Relaxed structures from a DFT study of an Al vacancy near the interface of SiO2 on the polar faces of Al0.25Ga0.75N

They can include metastable forms and reference structures, such as a clean host or a free molecule. Learned potentials proposed many of the starting structures, and made any amorphous part.

A periodic cell (Al19Ga59H6N75O73Si33, charge +2, net moment 1 μB), relaxed in r2SCAN:
265
Lattice="11.4786 0 0 -0.4415 11.4701 0 0.8757 -0.6175 24.9292" pbc="T T T"
N 8.517 7.122 0.491
N 2.336 8.808 0.465
N 4.643 11.036 0.608
N 9.419 4.109 0.718
N 3.312 5.689 0.738
N 0.186 6.41 0.718
N 5.435 7.896 0.704
N 6.254 4.849 0.783
N 10.793 9.519 0.846
N 1.91 0.393 0.889
N 7.238 1.867 0.903
N 1.055 3.368 0.86
N 7.808 10.275 0.88
N 10.392 1.112 0.957
N 4.157 2.663 0.992
Ga 10.316 7.67 1.219
Ga 4.12 9.276 1.225
Ga 6.813 0.043 1.326
Ga 3.77 0.816 1.331
Ga 11.172 4.668 1.342
Ga 8.046 5.362 1.258
Ga 1.943 7.009 1.271
Ga 7.242 8.451 1.27
Al 1.09 10.038 1.269
Ga 9.021 2.353 1.434
Ga 2.803 3.95 1.431
Al 5.035 6.138 1.388
Al 9.531 10.82 1.392
Al 0.62 1.633 1.46
Ga 5.931 3.133 1.542
N 10.3 7.691 3.208
N 1.142 9.968 3.2
N 6.836 0.02 3.331
N 3.775 0.826 3.333
N 0.652 1.623 3.332
N 11.173 4.66 3.299
N 8.048 5.408 3.258
N 5.029 6.197 3.299
N 1.998 7.011 3.272
N 7.194 8.426 3.254
N 4.157 9.234 3.268
N 9.505 10.759 3.3
N 8.955 2.349 3.407
N 2.819 3.987 3.372
N 5.94 3.149 3.474
Ga 7.737 10.203 3.749
Ga 10.842 9.456 3.837
Ga 1.98 0.308 3.879
Ga 10.351 1.1 3.909
Ga 1.043 3.42 3.948
Ga 9.396 4.167 3.93
Al 6.335 4.942 3.934
Al 3.277 5.74 3.912
Ga 0.19 6.455 3.868
Ga 8.557 7.168 3.876
Al 5.45 7.968 3.864
Al 2.425 8.76 3.89
Ga 7.199 1.777 4.027
Ga 4.121 2.648 3.959
Ga 4.649 11.024 3.96
N 1.966 0.342 5.831
N 10.3 1.066 5.849
N 6.321 4.947 5.834
N 3.242 5.781 5.816
N 0.205 6.436 5.848
N 8.563 7.199 5.835
N 5.46 8.057 5.782
N 2.486 8.791 5.824
N 10.837 9.474 5.791
N 4.063 2.696 5.895
N 0.974 3.436 5.881
N 9.403 4.137 5.884
N 6.998 1.618 6.04
N 4.786 11.19 6.033
Al 1.947 7.011 6.425
Ga 9.553 10.742 6.431
Ga 3.691 0.921 6.52
Ga 0.626 1.622 6.48
Ga 8.949 2.307 6.48
Ga 5.812 3.189 6.532
Ga 2.742 3.998 6.473
Al 11.163 4.681 6.456
Ga 8.075 5.414 6.532
Ga 5.006 6.24 6.524
Ga 10.338 7.718 6.461
Ga 7.21 8.386 6.502
Al 4.228 9.301 6.501
Ga 1.108 10.039 6.477
N 6.634 0.225 6.569
N 6.666 0.201 8.11
N 11.157 4.689 8.334
N 1.917 6.995 8.317
N 9.412 10.779 8.329
N 0.617 1.594 8.413
N 8.942 2.395 8.372
N 2.774 3.961 8.402
N 10.271 7.788 8.397
N 7.12 8.508 8.419
N 4.167 9.269 8.383
N 1.05 10.118 8.431
N 3.622 0.941 8.451
N 5.813 3.278 8.461
N 8.013 5.464 8.471
N 5.041 6.282 8.505
Ga 2.358 8.777 8.947
Ga 7.618 10.326 8.89
Ga 10.284 1.12 8.974
Ga 7.159 1.977 8.985
Al 4.066 2.725 8.979
Ga 1.001 3.416 9.05
Ga 9.399 4.187 9.024
Ga 0.116 6.48 8.952
Ga 4.492 11.093 8.996
Al 1.921 0.395 9.078
Ga 3.245 5.722 9.061
Ga 8.522 7.255 9.103
Ga 10.764 9.543 9.092
Al 6.296 4.991 9.16
Al 5.397 8.038 9.166
N 4.048 2.769 10.801
N 7.64 10.34 10.811
N 10.272 1.135 10.862
N 7.214 1.932 10.922
N 9.404 4.124 10.924
N 0.129 6.517 10.868
N 2.331 8.711 10.875
N 1.971 0.418 11.012
N 0.961 3.334 10.983
N 3.174 5.755 11.035
N 8.511 7.276 11.025
N 4.508 11.062 10.968
N 6.294 4.959 11.105
N 5.317 8.109 11.132
N 10.792 9.611 11.072
Al 1.843 6.98 11.249
Ga 6.759 0.14 11.494
Ga 3.785 1.042 11.543
Al 8.988 2.387 11.537
Ga 11.168 4.697 11.532
Ga 9.384 10.857 11.538
Al 0.523 1.567 11.565
Ga 5.787 3.11 11.588
Ga 7.189 8.579 11.638
Ga 1.154 10.087 11.61
Ga 2.71 3.925 11.683
Ga 8.139 5.437 11.669
Al 3.919 9.375 11.662
Ga 4.95 6.241 11.822
Ga 10.301 7.767 11.751
O 5.047 1.971 13.018
O 2.663 9.814 13.107
O 11.683 0.983 13.171
O 9.266 2.147 13.225
H 2.75 3.809 13.197
O 6.919 -0.058 13.252
O 11.402 5.184 13.255
H 10.51 7.891 13.262
O 8.713 5.309 13.361
O 7.535 8.948 13.389
O 4.968 6.037 13.633
O 9.064 11.059 13.674
Si 10.264 1.111 13.947
Si 7.484 10.427 14.012
Si 10.095 5.267 14.192
O 3.236 7.708 14.546
Si 5.189 2.282 14.641
O 6.376 3.416 14.73
Si 2.995 9.295 14.681
O 4.406 10.027 14.898
Si 4.103 6.377 14.959
O 3.718 2.737 15.13
O 10.147 4.002 15.185
O 2.967 5.245 15.247
O 10.108 6.569 15.183
O 5.595 1.015 15.541
O 10.585 1.469 15.483
O 6.921 10.491 15.532
O 1.136 3.234 15.67
Si 2.667 3.756 15.825
O 1.899 9.558 15.834
O 7.748 5.609 15.858
Si 5.37 10.918 15.85
Si 11.047 2.963 16.003
Si 7.105 4.098 16.032
O 5.001 6.634 16.321
Si 8.941 6.683 16.284
O 8.638 8.282 16.511
O 8.108 3.031 16.717
O 10.929 9.664 16.653
O 5.885 4.307 17.082
Si 0.973 9.395 17.181
O 4.888 10.571 17.34
O 2.949 3.777 17.393
Si 9.477 9.401 17.352
O 10.594 3.083 17.561
Si 5.555 5.793 17.639
O 8.612 10.75 17.623
O 9.445 6.185 17.74
O 1.08 7.927 17.907
Si 9.036 2.982 18.06
O 1.441 10.525 18.269
O 6.891 6.297 18.462
O 4.362 5.645 18.707
Si 3.115 4.605 18.75
Si 5.372 -0.462 18.9
O 8.856 1.601 18.856
Si 8.394 5.789 18.911
O 9.879 8.918 18.854
Si 8.47 0.047 18.953
O 1.808 5.53 18.992
O 4.486 0.885 19.117
O 8.536 4.175 19.053
O 6.898 -0.082 19.17
Si 1.371 7.061 19.275
Si 1.695 -0.378 19.793
O 3.404 3.431 19.814
O 4.45 9.718 19.781
O 2.106 1.173 19.997
O 2.59 7.808 20.031
Si 3.591 1.852 20.083
Si 9.949 9.844 20.194
O 11.204 10.851 20.23
O 8.87 6.501 20.28
O 11.555 6.904 20.261
O 8.667 10.807 20.267
Si 3.275 9.099 20.715
O 2.166 10.269 20.848
Si 10.161 7.126 21.037
O 10 8.715 21.338
O 4.359 1.887 21.51
O 5.812 -0.268 22.083
O 3.67 8.647 22.241
O 10.105 6.43 22.542
Si 5.267 1.148 22.594
O 6.168 8.611 23.187
O 5.371 4.153 23.259
O 11.498 4.246 23.324
O 1.584 7.288 23.268
O 6.47 1.904 23.398
O 10.194 1.881 23.41
O 8.802 4.1 23.433
O 2.77 4.658 23.364
O 7.401 6.213 23.41
O 1.567 0.85 23.532
Si 2.738 8.352 23.546
Ga 6.034 10.354 23.509
O 4.685 6.581 23.552
O 8.746 8.276 23.616
O 7.783 10.871 23.621
Ga 7.037 3.68 23.741
Ga 1.215 5.545 23.677
Si 8.971 6.68 23.666
O 2.038 9.832 23.714
O 10.366 10.31 23.691
O 4.16 0.633 23.751
Si 10.226 3.428 23.822
Si 6.158 7.202 23.843
Ga 11.298 0.569 23.883
Si 4.219 5.043 23.858
Si 2.75 -0.079 24.047
Si 8.884 9.807 24.019
H 8.07 1.238 24.805
H 1.96 2.744 24.763
H 11.628 8.984 24.752
H 5.142 2.082 24.906

A periodic cell (Al19Ga59H6N75O73Si33, charge +4, net moment 1 μB), relaxed in HSE06:
265
Lattice="11.4786 0 0 -0.4415 11.4701 0 0.8757 -0.6175 24.9292" pbc="T T T"
N 2.314 8.781 0.443
N 8.502 7.082 0.486
N 4.572 11.005 0.562
N 9.412 4.107 0.714
N 3.296 5.678 0.721
N 0.168 6.396 0.699
N 5.401 7.863 0.657
N 1.06 3.366 0.845
N 6.241 4.838 0.783
N 10.799 9.469 0.827
N 1.871 0.382 0.861
N 7.231 1.892 0.886
N 10.397 1.161 0.953
N 4.155 2.656 0.969
N 7.753 10.238 1.001
Ga 6.722 0.089 1.207
Ga 1.921 6.988 1.241
Ga 10.299 7.64 1.214
Ga 7.191 8.353 1.22
Ga 4.085 9.234 1.178
Al 1.083 10.021 1.238
Al 9.578 10.839 1.236
Ga 3.722 0.818 1.268
Ga 11.171 4.657 1.318
Ga 8.032 5.34 1.252
Al 0.622 1.643 1.448
Ga 9.014 2.364 1.429
Ga 2.806 3.94 1.411
Al 5.011 6.116 1.365
Ga 5.915 3.132 1.546
N 10.277 7.687 3.211
N 7.16 8.404 3.223
N 4.118 9.172 3.196
N 1.125 9.956 3.186
Ga 7.704 10.231 3.232
N 9.511 10.777 3.227
N 6.763 0.046 3.278
N 3.733 0.829 3.265
N 0.653 1.628 3.322
N 11.178 4.658 3.283
N 8.043 5.409 3.263
N 5.019 6.173 3.287
N 1.976 6.976 3.251
N 8.964 2.359 3.402
N 2.83 3.964 3.362
N 5.947 3.132 3.489
Ga 1.965 0.299 3.842
Ga 0.174 6.452 3.848
Al 5.423 7.947 3.826
Al 2.391 8.72 3.847
Ga 10.811 9.466 3.79
Ga 4.566 10.969 3.826
Ga 10.355 1.098 3.857
Ga 4.127 2.618 3.936
Ga 1.05 3.423 3.925
Ga 9.407 4.183 3.899
Al 6.332 4.932 3.922
Al 3.266 5.719 3.887
Ga 8.53 7.183 3.861
Ga 7.226 1.765 3.992
N 1.931 0.333 5.814
N 10.354 1.134 5.824
N 6.339 4.944 5.836
N 3.23 5.743 5.805
N 0.179 6.459 5.838
N 8.536 7.248 5.84
N 5.411 8.003 5.771
N 2.405 8.705 5.797
N 10.806 9.497 5.773
N 4.309 10.908 5.769
N 4.125 2.642 5.897
N 1.009 3.461 5.869
N 9.46 4.219 5.862
N 7.207 1.713 6.061
Al 1.918 6.963 6.411
Ga 3.67 0.872 6.482
Ga 0.678 1.667 6.462
Ga 9.112 2.447 6.484
Ga 5.854 3.201 6.546
Ga 2.782 3.963 6.463
Al 11.209 4.719 6.45
Ga 8.097 5.419 6.526
Ga 4.97 6.182 6.514
Ga 10.326 7.742 6.468
Al 4.114 9.181 6.466
Ga 1.123 10.015 6.452
Ga 9.815 10.886 6.523
Ga 7.08 8.147 6.6
N 7.296 0.491 6.696
N 7.127 0.406 7.943
N 11.201 4.708 8.331
N 1.936 6.974 8.309
N 3.67 0.917 8.432
N 0.653 1.61 8.405
N 9.031 2.457 8.373
N 2.813 3.944 8.396
N 10.29 7.807 8.407
N 7.124 8.516 8.443
N 4.176 9.251 8.374
N 1.083 10.117 8.424
N 9.487 10.796 8.355
N 5.845 3.303 8.469
N 8.037 5.484 8.469
N 5.054 6.291 8.501
Ga 7.726 10.287 8.92
Ga 10.33 1.159 9.012
Ga 7.25 2.119 9.037
Al 4.106 2.72 8.987
Ga 9.457 4.24 9.043
Ga 0.138 6.49 8.964
Ga 2.337 8.734 8.964
Al 1.92 0.406 9.09
Ga 1.035 3.431 9.058
Ga 3.262 5.709 9.069
Ga 8.56 7.253 9.136
Ga 10.815 9.542 9.14
Al 6.315 5.021 9.176
Al 5.397 8.031 9.21
Ga 4.225 10.97 9.162
N 4.079 2.765 10.8
N 7.676 10.348 10.809
N 10.295 1.146 10.881
N 7.245 1.954 10.939
N 9.428 4.145 10.931
N 0.148 6.529 10.874
N 2.35 8.71 10.886
N 2.007 0.427 11.022
N 0.979 3.343 10.987
N 3.192 5.758 11.034
N 8.53 7.288 11.042
N 4.505 11.055 11.028
N 6.314 4.971 11.114
N 10.824 9.626 11.102
N 5.329 8.116 11.153
Al 1.859 6.976 11.276
Ga 6.796 0.15 11.482
Ga 3.804 1.079 11.628
Al 0.548 1.576 11.582
Al 9.028 2.411 11.563
Ga 5.804 3.127 11.611
Ga 11.189 4.709 11.56
Ga 9.419 10.874 11.596
Ga 2.73 3.929 11.681
Ga 8.158 5.448 11.694
Ga 7.206 8.586 11.656
Al 3.922 9.349 11.735
Ga 1.182 10.098 11.66
Ga 4.961 6.24 11.847
Ga 10.326 7.772 11.782
O 5.037 1.982 13.027
O 2.647 9.803 13.121
O 6.927 -0.055 13.231
O 11.702 0.949 13.167
O 9.315 2.161 13.235
H 2.786 3.782 13.195
O 11.408 5.222 13.267
H 10.533 7.902 13.295
O 8.734 5.301 13.371
O 7.553 8.97 13.389
O 4.967 6.056 13.644
O 9.067 11.078 13.659
Si 10.296 1.117 13.963
Si 7.482 10.444 14.018
Si 10.106 5.278 14.219
O 3.24 7.716 14.546
Si 5.18 2.295 14.667
O 6.369 3.42 14.743
Si 2.982 9.294 14.717
O 4.386 10.043 14.899
Si 4.097 6.382 14.975
O 3.709 2.748 15.134
O 10.173 4.004 15.189
O 2.962 5.246 15.225
O 10.095 6.58 15.198
O 5.585 1.016 15.534
O 10.615 1.472 15.489
O 6.906 10.506 15.523
O 1.142 3.237 15.688
Si 2.664 3.771 15.839
O 7.741 5.618 15.857
O 1.882 9.556 15.852
Si 5.356 10.924 15.859
Si 11.058 2.968 16.027
Si 7.099 4.111 16.048
O 4.984 6.632 16.335
Si 8.928 6.688 16.302
O 8.628 8.283 16.533
O 8.11 3.054 16.725
O 10.914 9.657 16.667
O 5.877 4.318 17.088
Si 0.952 9.396 17.202
O 4.881 10.583 17.345
O 2.952 3.815 17.398
Si 9.466 9.401 17.375
O 10.588 3.083 17.574
O 8.6 10.748 17.639
Si 5.546 5.797 17.657
O 9.43 6.18 17.75
O 1.077 7.933 17.923
Si 9.03 2.991 18.073
O 1.407 10.532 18.282
O 6.884 6.296 18.471
O 4.358 5.653 18.728
Si 3.108 4.62 18.769
Si 5.366 -0.454 18.907
O 8.839 1.607 18.855
Si 8.384 5.789 18.923
O 9.874 8.932 18.878
Si 8.459 0.055 18.96
O 1.801 5.539 19.02
O 4.48 0.889 19.129
O 8.534 4.179 19.071
O 6.891 -0.082 19.177
Si 1.364 7.07 19.29
Si 1.679 -0.371 19.805
O 3.391 3.433 19.816
O 4.444 9.725 19.783
O 2.096 1.177 20.001
O 2.584 7.813 20.047
Si 3.578 1.857 20.082
Si 9.935 9.86 20.211
O 8.861 6.514 20.285
O 11.545 6.938 20.276
O 8.661 10.83 20.281
O 11.198 10.852 20.272
Si 3.267 9.109 20.709
O 2.161 10.276 20.849
Si 10.145 7.151 21.034
O 9.964 8.735 21.367
O 4.338 1.897 21.516
O 5.822 -0.241 22.067
O 3.663 8.673 22.248
O 10.095 6.446 22.541
Si 5.246 1.156 22.588
O 6.183 8.578 23.137
O 5.37 4.178 23.244
O 1.579 7.264 23.247
O 11.483 4.228 23.315
O 6.432 1.915 23.415
O 10.141 1.883 23.409
O 2.755 4.63 23.366
O 7.383 6.194 23.381
O 1.534 0.814 23.486
O 8.793 4.133 23.453
O 4.645 6.581 23.527
Si 2.722 8.332 23.529
Ga 5.962 10.304 23.461
Ga 1.204 5.527 23.645
O 4.134 0.6 23.733
Ga 7.024 3.686 23.722
Si 8.952 6.629 23.656
O 8.723 8.243 23.697
O 2.001 9.8 23.724
Si 10.208 3.431 23.815
Si 4.201 5.037 23.836
Si 6.132 7.172 23.795
O 7.708 10.823 23.757
Ga 11.276 0.603 23.88
O 10.303 10.315 23.944
Si 2.716 -0.104 24.015
Si 8.816 9.76 24.112
H 1.97 2.744 24.75
H 11.679 8.886 24.732
H 8.073 1.308 24.79
H 5.173 2.093 24.887

A periodic cell (Al19Ga59H6N75O73Si33, charge +4, net moment 1 μB), relaxed in HSE06:
265
Lattice="11.4786 0 0 -0.4415 11.4701 0 0.8757 -0.6175 24.9292" pbc="T T T"
N 8.519 7.084 0.488
N 2.344 8.796 0.469
N 4.586 11.021 0.57
N 9.42 4.111 0.725
N 3.306 5.691 0.73
N 0.186 6.402 0.716
N 5.41 7.882 0.675
N 6.247 4.856 0.786
N 10.826 9.473 0.826
N 1.896 0.396 0.882
N 7.24 1.912 0.879
N 1.063 3.376 0.855
N 10.408 1.171 0.959
N 4.154 2.66 0.986
N 7.779 10.235 1.001
Ga 6.751 0.099 1.175
Ga 10.315 7.646 1.22
Ga 7.21 8.349 1.224
Ga 4.11 9.263 1.207
Al 1.105 10.031 1.249
Al 9.606 10.842 1.225
Ga 3.745 0.82 1.305
Ga 11.176 4.667 1.334
Ga 8.042 5.345 1.26
Ga 1.936 7.006 1.26
Ga 9.02 2.368 1.44
Ga 2.807 3.955 1.416
Al 5.019 6.133 1.376
Al 0.634 1.652 1.459
Ga 5.916 3.148 1.536
N 6.809 0.052 3.237
N 10.294 7.689 3.213
N 7.186 8.406 3.224
N 1.151 9.966 3.194
Ga 7.741 10.228 3.197
N 9.544 10.771 3.215
N 3.772 0.828 3.325
N 0.663 1.63 3.333
N 11.173 4.663 3.298
N 8.05 5.408 3.267
N 5.026 6.2 3.294
N 1.995 7.011 3.271
N 4.164 9.232 3.266
N 8.951 2.346 3.421
N 2.823 3.989 3.362
N 5.937 3.152 3.475
Al 5.454 7.966 3.849
Ga 10.838 9.463 3.792
Ga 1.98 0.303 3.857
Ga 10.358 1.088 3.858
Ga 4.117 2.65 3.941
Ga 1.047 3.429 3.933
Ga 9.401 4.168 3.921
Al 6.334 4.947 3.919
Al 3.272 5.741 3.896
Ga 0.189 6.457 3.861
Ga 8.55 7.178 3.865
Al 2.429 8.756 3.876
Ga 4.656 11.026 3.877
Ga 7.188 1.768 3.972
N 1.966 0.336 5.82
N 10.329 1.091 5.82
N 6.325 4.955 5.828
N 3.231 5.771 5.806
N 0.199 6.448 5.847
N 8.56 7.213 5.838
N 5.448 8.041 5.781
N 2.508 8.789 5.819
N 10.85 9.473 5.771
N 4.071 2.689 5.884
N 0.987 3.453 5.869
N 9.414 4.131 5.879
N 6.974 1.561 6.033
N 4.847 11.214 6.042
Al 1.945 7.006 6.422
Ga 3.66 0.935 6.516
Ga 0.664 1.661 6.47
Ga 8.993 2.316 6.485
Ga 5.797 3.219 6.521
Ga 2.744 3.999 6.471
Al 11.176 4.691 6.455
Ga 8.092 5.381 6.53
Ga 4.965 6.205 6.524
Ga 10.342 7.724 6.476
Al 4.232 9.283 6.517
Ga 1.154 10.023 6.473
Ga 9.855 10.847 6.53
N 6.434 0.391 6.644
Ga 7.116 8.105 6.617
N 6.635 0.221 8.035
N 11.164 4.685 8.329
N 1.924 6.99 8.31
N 9.433 10.775 8.336
N 3.631 0.93 8.436
N 0.624 1.588 8.402
N 8.952 2.386 8.364
N 5.824 3.269 8.44
N 2.782 3.954 8.395
N 10.277 7.79 8.407
N 7.12 8.485 8.449
N 4.173 9.26 8.387
N 1.056 10.111 8.425
N 8.019 5.46 8.464
N 5.043 6.275 8.499
Ga 7.671 10.276 8.911
Ga 10.298 1.133 9.004
Ga 7.178 1.999 8.998
Al 4.073 2.719 8.979
Ga 9.414 4.186 9.03
Ga 0.129 6.474 8.959
Ga 2.359 8.764 8.963
Ga 4.465 11.071 9.022
Al 1.925 0.39 9.091
Ga 1.009 3.414 9.057
Ga 3.243 5.715 9.071
Ga 8.553 7.226 9.144
Ga 10.795 9.524 9.143
Al 6.3 4.989 9.169
Al 5.38 8.023 9.207
N 4.058 2.764 10.791
N 7.654 10.336 10.801
N 10.277 1.127 10.87
N 7.219 1.926 10.914
N 9.406 4.119 10.919
N 0.135 6.513 10.866
N 2.333 8.706 10.88
N 1.986 0.416 11.016
N 0.961 3.33 10.981
N 3.175 5.752 11.031
N 8.518 7.267 11.045
N 4.51 11.059 10.968
N 6.295 4.953 11.104
N 5.317 8.105 11.144
N 10.806 9.612 11.098
Al 1.845 6.975 11.268
Ga 6.766 0.134 11.489
Al 8.999 2.385 11.544
Ga 11.168 4.692 11.546
Ga 3.796 1.05 11.567
Al 0.532 1.562 11.573
Ga 5.788 3.107 11.598
Ga 9.398 10.858 11.589
Ga 2.713 3.919 11.678
Ga 8.139 5.425 11.687
Ga 7.19 8.57 11.65
Al 3.915 9.37 11.682
Ga 1.171 10.09 11.653
Ga 4.945 6.232 11.84
Ga 10.314 7.755 11.779
O 5.037 1.979 13.015
O 2.65 9.808 13.107
O 6.918 -0.07 13.236
O 11.682 0.945 13.16
O 9.287 2.144 13.22
H 2.763 3.787 13.193
O 11.388 5.206 13.253
H 10.534 7.889 13.291
O 8.716 5.284 13.364
O 7.549 8.957 13.381
O 4.956 6.05 13.638
O 9.057 11.064 13.654
Si 10.276 1.109 13.953
Si 7.475 10.428 14.016
Si 10.09 5.264 14.208
O 3.226 7.711 14.542
Si 5.176 2.289 14.651
O 6.363 3.416 14.739
Si 2.98 9.293 14.699
O 4.386 10.032 14.896
Si 4.087 6.378 14.968
O 3.706 2.742 15.128
O 10.162 3.994 15.182
O 2.953 5.24 15.224
O 10.085 6.569 15.185
O 5.582 1.01 15.522
O 10.598 1.465 15.479
O 6.903 10.493 15.523
O 1.135 3.226 15.68
Si 2.658 3.762 15.831
O 1.882 9.558 15.841
O 7.732 5.613 15.855
Si 5.352 10.92 15.851
Si 11.05 2.958 16.016
Si 7.091 4.106 16.042
O 4.978 6.628 16.328
Si 8.922 6.682 16.293
O 8.631 8.28 16.526
O 8.103 3.049 16.722
O 10.917 9.653 16.666
O 5.871 4.313 17.086
Si 0.959 9.397 17.193
O 4.876 10.585 17.34
O 2.941 3.807 17.393
Si 9.468 9.397 17.369
O 10.582 3.074 17.565
Si 5.541 5.794 17.648
O 8.604 10.745 17.635
O 9.426 6.178 17.743
O 1.088 7.936 17.922
Si 9.025 2.987 18.066
O 1.413 10.532 18.278
O 6.878 6.292 18.467
O 4.352 5.65 18.719
Si 3.104 4.616 18.759
Si 5.366 -0.455 18.9
O 8.834 1.605 18.852
Si 8.38 5.786 18.915
O 9.873 8.927 18.874
Si 8.46 0.051 18.954
O 1.798 5.537 19.017
O 4.485 0.89 19.13
O 8.533 4.176 19.067
O 6.892 -0.092 19.174
Si 1.368 7.069 19.286
Si 1.681 -0.375 19.801
O 3.389 3.432 19.811
O 4.442 9.727 19.782
O 2.102 1.171 20.008
Si 3.581 1.858 20.08
O 2.587 7.804 20.054
Si 9.936 9.858 20.203
O 8.86 6.511 20.279
O 11.547 6.94 20.271
O 8.663 10.83 20.277
O 11.2 10.85 20.265
Si 3.267 9.106 20.707
O 2.156 10.267 20.85
Si 10.144 7.15 21.023
O 9.962 8.735 21.362
O 4.346 1.906 21.515
O 5.843 -0.221 22.068
O 3.675 8.681 22.248
O 10.097 6.445 22.532
Si 5.259 1.174 22.587
O 6.195 8.591 23.149
O 5.38 4.202 23.244
O 11.495 4.243 23.334
O 1.6 7.279 23.277
O 6.442 1.937 23.416
O 10.155 1.896 23.412
O 2.766 4.639 23.373
O 7.385 6.203 23.397
O 1.552 0.82 23.51
O 8.808 4.154 23.466
O 4.648 6.602 23.544
Si 2.751 8.341 23.541
Ga 5.968 10.316 23.461
O 4.154 0.614 23.737
Ga 7.032 3.709 23.724
Ga 1.22 5.538 23.661
Si 8.963 6.624 23.655
O 8.739 8.242 23.696
O 2.035 9.811 23.748
Si 10.221 3.443 23.826
Si 4.209 5.053 23.845
Si 6.138 7.187 23.81
O 7.719 10.822 23.781
Ga 11.289 0.616 23.885
O 10.319 10.325 23.949
Si 2.742 -0.091 24.033
Si 8.836 9.756 24.113
H 11.716 8.879 24.731
H 8.088 1.34 24.784
H 1.968 2.754 24.759
H 5.156 2.079 24.901
